- reduced-density amorphous InGaZnO4 (ρ = 5.53 g cm⁻³), O atom (bonded to 1 In, 1 Ga and 1 Zn; 2.54 Å from the defect) at an O vacancy (charge +2; the missing O was bonded to 2 In and 1 Ga; nearest metals In at 2.2 Å, Ga at 2.3 Å, In at 2.4 Å, In at 3.3 Å and Ga at 3.6 Å): r2SCAN meta-GGA (remark: not checked against measurements; a learned potential made the glass; without the cell's charged background, about 0.2 eV higher per unit of positive charge; with the core hole its sign may differ) O 1s XPS binding energy shift (initial-state approximation) referenced to the mean of all O sites in the defect-free film 0.34 eV, initial-state contribution to the O 1s binding energy shift, referenced to the same atom with no defect present 0.31 eV